First-principles data

compound & symmetry & functional & electron effective mass along [001] [m₀] & m$_{e}$* along a [m₀] & b-axis electron effective mass [m₀] \\
\hline
orthorhombic Rb$_{4}$HCl$_{3}$ & Cmmm, #65 & r2SCAN+rVV10 & 0.65 & 1.4 & 3.2 \\